First-principles data

Within HSE06, Ru₂Ba₅O₉Cl₂ (space group P6₃/mmc, hexagonal) is found to have a calculated energy gap of 2.8 eV.
Within HSE06, Zn2CoBr6 (space group Ibam) is found to have a calculated energy gap of 4.2 eV.
Pb₂TlBrCl₄ (space group C2/m, monoclinic) was studied in HSE06, where its calculated energy gap equals 3.7 eV.
Fe₂MnLi₆O₆ (space group C2/m, monoclinic) was studied in HSE06, where its calculated energy gap equals 3.2 eV.
Within HSE06, TiMnCoSn (space group F-43m) is found to have a calculated energy gap of 0.0 eV.
Within r2SCAN+rVV10, AgLi₄I₅ (space group P3m1, trigonal) is found to have a calculated energy gap of 2.9 eV.
Ti₄MgSe₈ (space group C2/m, monoclinic) was studied in HSE06, where its calculated energy gap equals 0.1 eV.
Sr2CoN (space group P4/mmm) was studied in HSE06, where its calculated energy gap equals 0.0 eV.
Within r²SCAN, SrNiAl3 (space group Pnma) is found to have a calculated energy gap of 0.0 eV.
Within r²SCAN, CuPdYCa (space group Amm2, orthorhombic) is found to have a calculated energy gap of 0.0 eV.
YTlO₃ (space group R-3, rhombohedral) was studied in r²SCAN, where its calculated energy gap equals 2.0 eV.
Within HSE06, BaNb2F12 (space group P1) is found to have a calculated energy gap of 6.9 eV.
beta-sodium ferrite was studied in HSE06, where its calculated energy gap equals 4.7 eV.
Within HSE06, CdMg₂Br₆ (space group P-31m, trigonal) is found to have a calculated energy gap of 4.7 eV.
Within HSE06, GaInCu₂Te₂Se₂ (space group C2, monoclinic) is found to have a calculated energy gap of 1.0 eV.
Within r²SCAN, Ga₅CuSc (space group P4/mmm, tetragonal) is found to have a calculated energy gap of 0.0 eV.